Q: What does rev-vdW-DF2 give for an ordered monolayer of the alkyne C12H5F17 (R-C≡CH → RCC* + ½ H2, R = 1H,1H,2H,2H-perfluorodecyl) on bare Pt(111) (3 molecules per nm², 1 per cell) (remark: this kind of calculation missed its lab check)?
A: The monolayer thickness (from the uncoated surface's top atom to the molecules', not counting H) is 12.2 Å.

Q: What does HSE06 on r2SCAN geometries give for an O atom (bonded to 4 Zn; 2.70 Å from the defect) at interstitial H (charge -1; as H on metal; nearest metals Zn at 1.7 Å, Zn at 1.7 Å, Zn at 3.1 Å, Zn at 3.1 Å and Zn at 3.3 Å) in amorphous In-Ga-Zn-O (In:Ga:Zn = 1:3:6) (remark: such values missed their lab check; a learned potential made the glass; usually not the lowest form at this charge)?
A: The quadrupole coupling C_Q of ¹⁷O is 2.40 MHz.

Q: What does optB86b-vdW on r2SCAN geometries give for dissolved Li in Au (Fm-3m) (remark: the same calculation in r2SCAN missed its lab check on differences between solutes)?
A: The equilibrium activation energy of diffusion by vacancies, from its most stable site is 1.23 eV.

Q: What does PBEsol give for the band of the Ga-Cl stretch of Cl bonded to Ga (one mode per cell) at the reacting site after the step MoO2Cl2 → MoO2Cl* + Cl* on bare GaN(10-10) surface (1.0 nm² cell) (remark: not checked against measurements; the product may have lower forms)?
A: The infrared intensity (per cell, field normal to the surface) is 8.8 km/mol.